Calculated properties

Within r2SCAN molecular dynamics, the recoil ejection of MoH from the surface of initially adsorbate-free Mo(110) slab with H added at an areal density of 4.8 nm⁻² (kick along the outward normal to the group MoH as a whole with ligands that it shared with its neighbours, which has 10 Mo-Mo, 1 Mo-H and 2 H-Mo bonds to the surface and whose Mo lies 1.10 Å below the highest atom, 0.84 nm² cell at 0 K, one trajectory after a recoil of 7.958 eV) is found to have an increase in potential energy at t = 13.99 fs of 0.96 eV, an increase in potential energy at t = 27.19 fs of 2.12 eV, an increase in potential energy at t = 44.79 fs of 3.40 eV, an increase in potential energy at t = 62.39 fs of 4.58 eV, an increase in potential energy at t = 84.39 fs of 5.71 eV and an increase in potential energy at t = 110.79 fs of 6.59 eV.